Calculated properties

crystal & symmetry & method & bulk elastic modulus [GPa] \\
\hline
Cu3Ga2Cr12Se24 & I-4m2 & r2SCAN & 70 \\